First-principles data

At the rev-vdW-DF2//r²SCAN+rVV10 level, the ligand transfer F* + Al(C2H5)3 → C2H5* + AlF(C2H5)2, which hands C2H5 to a top Zr atom (originally bonded to 6 F) on (100)-oriented β-ZrF4 surface (1.54 nm² cell) (remark: not checked against measurements; the product has a lower form) shows a net reaction energy including product desorption, relative to the separated reactants of 0.67 eV and a desorption energy of the product molecule of 2.05 eV.
At the r²SCAN+rVV10 level, a ferroelectric o-phase (Pca21) Hf0.5Zr0.5O2 (001) layer between two grounded Ta-terminated TaN (111) contacts (8 cation planes thick, ordered alloy, rock-salt TaN strained to fit the film, abrupt single-domain model, polarization counted from cubic fluorite, with 1 O removed for each outermost cation at its top interface, polarized away from the top interface) (remark: not checked against measurements) shows an electric field across the film thickness (negative when opposing the polarisation) of 1.8 MV/cm.
According to PBEsol on r²SCAN geometries, Mo migration by the vacancy mechanism in Ti3SiC2 (P63/mmc) (on Si's site, paired with a vacancy of Si) (remark: not checked against measurements; activation energies built on it missed their lab check) has a migration barrier within the (001) plane of 0.89 eV and a highest saddle-point energy for solute jumps, relative to the most stable solute–vacancy pair of 0.89 eV.
At the PBE0-D3(BJ)//ωB97X-D3(BJ) level, the gas-phase abstraction Rh(EtCp)(chd) + F → Rh(cyclo[C(CHCH3)CHCHCHCH])(chd) + HF (chd: 1,3-cyclohexadiene) (remark: the same calculation in ωB97M-V missed its lab check on transition metals' reaction enthalpies) shows an enthalpy change from reactants to products at 298 K of -194.3 kJ mol⁻¹.
At the r2SCAN level, orthorhombic (oIII, Pca2_1) Hf0.5Zr0.5O2 with 1.56% of its oxygen sites left vacant without charge compensation ((111) film at -2% biaxial strain, one quasi-random Hf16Zr16O63 cell, uniform polarization reversal with oxygen crossing the cation planes, through Pbcm) (remark: not checked against measurements) shows a switching barrier E_b of 137.9 meV per formula unit, an energy difference between the reversed and initial states at fixed dopant positions of 3.2 meV per formula unit and a half of the polarisation reversal 2P_s along the c-axis of 65.8 μC cm⁻².
According to PBEsol ΔSCF on r²SCAN geometries, Al on Zr's site next to Ca on Zr's site in monoclinic ZrO2 (P21/c) (charge -3, atom: O with 1 Al at 1.83 Å, 1 Zr at 2.02 Å and 1 Ca at 2.33 Å, 1.8 Å from the defect) (remark: such values missed their lab check) has an O 1s core-level shift relative to the same site in the perfect crystal of -1.19 eV and an O 1s core-level binding energy shift relative to the average over O sites in the perfect crystal of -1.42 eV.
According to PBEsol on HSE06 geometries, iridium at an interstitial site (Ir(i)) in wurtzite GaN (charge +2, spin 1/2, about Cs symmetry, nucleus: N with 1 Ir at 1.74 Å and 2 Ga at 1.90 to 2.12 Å, 1.74 Å from the atom with the most spin) (remark: this charge is never the stable one; the sign means little, as η is near 1) has a ¹⁴N NQCC of -2.31 MHz.
At the r²SCAN + harmonic transition-state theory level, N migration by the interstitial mechanism in TaSi2 (P6222) (in the slowest direction, along [001]) (remark: not checked against measurements; a lower path may have been missed) shows a log₁₀ D (D in m²/s) at 100 °C of -21.7, a log₁₀ D (D in m²/s) at 400 °C of -14.6, a log₁₀ D (D in m²/s) at 800 °C of -11.4, a diffusion activation energy Q (from the slope of the Arrhenius plot at 400 °C) of 1.17 eV and a log₁₀[D₀/(m² s⁻¹)] at 400 °C of -5.9.
At the PBEsol ΔSCF on r²SCAN+rVV10 geometries level, a Cl atom (bonded to 2 Ga of the surface) of reacted SiMe3Cl (split into C3H9Si (on F) and Cl (on Ga)) on β-Ga2O3(010) fluorinated with 2.9 terminal F and 8.7 bridging F per nm² (coverage 0.73 per nm²) (remark: not checked against measurements; the surface is metastable, as it has a lower form; other products may be lower) shows a Cl 2p3/2 XPS chemical shift from Cl bound to Si in gas-phase chlorotrimethylsilane (TMSCl) of 1.24 eV.
According to r²SCAN+rVV10, a single Cu atom adsorbed on the Au(111) surface at a biaxial tensile strain of 3% has an adatom–Au bond length (shortest) at the lowest-barrier diffusion transition state of 2.43 Å, a height above the topmost atom of the clean surface at the saddle point of the lowest-barrier hop of 1.58 Å, a Bader charge in the transition state (TS) of the easiest hop of 0.30 e and a magnitude of the adatom's Hirshfeld spin moment at the transition state of the lowest-barrier hop of 0.00 μB.
At the r²SCAN with semicore states level, a Zn atom (bonded to 4 O at 1.92 to 1.95 Å) in amorphous gallium zinc oxide with an atomic Ga:Zn ratio of 5:1 (defect-free, quenched sample 8) (remark: such values missed their lab check; a learned potential made the glass) shows a ⁶⁷Zn NMR quadrupolar coupling parameter C_Q of 14.6 MHz.
At the r²SCAN with HSE06 band edges level, silver at an interstitial site (Ag(i)) in α-AlF3 (in the growth that favours it most, with chemical potentials relative to the elements of 0 eV for Ag) (remark: a lower state may be missing; an unsure finite-size correction; not checked against measurements) shows a ΔE_f(q = +3) with the Fermi energy at the VBM of -3.45 eV and a ΔE_f(q = +2) with the Fermi energy at the VBM of -4.16 eV.
At the r²SCAN-D4//ωB97X-D3(BJ) level, the gas-phase reaction Ru(C2H5)Cp(CO)2 + SiF(OH)(OSiH3)2 → Ru(OSiF(OSiH3)2)Cp(CO)2 + C2H6 (second reactant: a molecular model of a silanol beside a fluoride; surface modeled: silica) (remark: not checked against measurements) shows an enthalpy change from reactants to products at 298 K of -28.1 kJ mol⁻¹.
At the TASK level, Hf on Si's site near the interface of HfO2 on Si(001) (1.3 Å into the Si from interface 2, the lower (001) face of Si against HfO2, at a site bonded to 4 Si) (remark: one site in one model; a metastable level in HSE06; includes a wider rearrangement of the stack) shows a Fermi energy relative to the Si VBM at which charge states -1 and -2 are equally stable of 0.94 eV.
According to PBEsol on HSE06 geometries, the niobium–strontium complex (Nb(Hf)–Sr(Hf)) in monoclinic HfO2 (charge 0, spin 1/2, about C1 symmetry, nucleus: Nb with 7 O at 1.83 to 2.27 Å, part of the defect, 3.87 Å from the atom with the most spin) (remark: transition-metal guests' couplings missed their lab check; this charge is never the stable one) has a ⁹³Nb Fermi contact hyperfine coupling a_iso of -0.38 MHz and a dipolar ⁹³Nb hyperfine coupling T (A∥ = A_iso + 2T) of 0.20 MHz.
According to r²SCAN+rVV10, a surface O atom (bonded to H and 2 La, and to Ta of the adsorbate; donating an H bond to O; 0.1 Å above the adsorbate-free surface's top heavy atom) beside the adsorbed product of the step O-H* + Ta(NMe2)5 → O-Ta(NMe2)4* + HNMe2 on hydroxylated (0001) surface of hexagonal La2O3 with 10.0 OH groups per nm² (coverage 0.83 per nm²) (remark: one of several forms of this termination; the surface is metastable, as it has a lower form; the product may have lower forms) has an O–H bond length of 0.96 Å, a smallest bond length d(O–La) of 2.58 Å, a maximum O–La bond length of 2.64 Å, a d(O–Ta_ads) of 2.20 Å and a hydrogen-bond distance from the donated H to the O acceptor of 2.30 Å.
According to HSE06 on r²SCAN geometries, an O atom (bonded to 1 In and 3 Zn; 3.35 Å from the defect) at an O vacancy with one H 3.6 Å away (charge -1; as H on metal; the missing O was bonded to 1 In, 2 Ga and 1 Zn; the metals nearest to the vacant site are Ga at 1.3 Å, In at 1.7 Å, Zn at 2.7 Å, Ga at 3.1 Å and Zn at 3.3 Å) in amorphous In-Ga-Zn oxide (In:Ga:Zn = 2:1:3) (remark: such values missed their lab check; a learned potential made the glass; metals trap two of the electrons, and in HSE06 such forms are almost never as stable as charge +1) has an electric quadrupole coupling constant C_Q of the O-17 nucleus of -3.31 MHz.
At the r2SCAN level, a V_O–Al complex (2 Al in place of 2 Hf adjacent to the vacancy) near the HfO2/In2O3 interface (both amorphous) (2.0 Å into the amorphous HfO2 from interface 1) (remark: one site in one model; shallow levels aren't counted; the defect moves or rebonds away from this site; a nearby site is lower; a lower state of another sort isn't counted; includes a wider rearrangement of the stack) shows an energetically favored charge state with the Fermi level at the top of the valence band of amorphous In2O3 of 2 e and a most stable charge state when E_F lies at the CBM of a-In2O3 of 0.00 e.
According to PBEsol ΔSCF on r²SCAN+rVV10 geometries, an O atom (in a molecule with no bond to the surface; bonded to C; accepting 2 H bonds from O) of intact adsorbed EtCOOH on (0001)-oriented α-Al2O3 with its surface hydroxylated to 15.3 bridging OH per nm² (coverage 0.73 per nm²) has an O 1s binding energy (referenced to the vacuum level of the adsorbate-free surface, calibrated to one measured line) of 536.61 eV and an E_B(O 1s) − E_B(substrate O 1s) of 2.27 eV.
According to r²SCAN-D4/SMD//B3LYP-D4 with 12 explicit outer waters, the aqueous ligand exchange [Pt(H2O)4]²⁺ + Br⁻ → [PtBr(H2O)3]⁺ + H2O (remark: the same calculation in ωB97M-V/SMD missed its lab check; the method's mean absolute error on like measurements is 2.9 log units) has a decadic logarithm of the complexation constant at 25 °C of 4.2.
At the PBEsol level, wurtzite AlN with 16.7% Ca and 16.7% Si on the cation sublattice ((0001) film at +3% biaxial strain, one quasi-random Al32Ca8Si8N48 cell, uniform polarization reversal through the layered hexagonal structure) (remark: the same calculation in r2SCAN+rVV10 missed its lab check; real films switch at far lower fields) shows an intrinsic coercive field for forward switching, from the steepest slope of the energy path of 26.9 MV/cm and an intrinsic coercive field from the maximum slope of the switching path, backward of 26.8 MV/cm.
At the HSE06 on r²SCAN geometries level, an O atom (bonded to 4 In; 3.70 Å from the defect) at interstitial H (charge -1; as a hydroxyl; nearest metals In at 2.7 Å, In at 2.8 Å, Zn at 2.9 Å, In at 3.2 Å and In at 3.3 Å) in amorphous multicomponent oxide with In, Ga and Zn cations in a mole ratio of 10:1:1 (remark: such values missed their lab check; a learned potential made the glass; it may ionize in a larger cell; metals trap two of the electrons, and in HSE06 such forms are almost never as stable as charge +1) shows an electric quadrupole coupling constant C_Q of the O-17 nucleus of 2.29 MHz.
According to r²SCAN+rVV10 on rev-vdW-DF2 geometries, an ordered monolayer of the sulfonic acid C6H6O3S (R-SO3H → RSO3* + ½ H2, R = phenyl) on clean Pt(111) single-crystal surface (4.28 molecules per nm², 2 per cell) (remark: not checked against measurements) has a φ (uncoated substrate) of 5.84 eV.
At the r²SCAN+rVV10 level, HfO2 in the orthorhombic Pbcn structure with 6.25% Sc and 6.25% V substitution on the cation sublattice (stress-free, one quasi-random Hf28Sc2V2O64 cell) shows an effective coordination number around O of 2.8 and a mean interatomic distance from O to its bonded neighbors of 2.049 Å.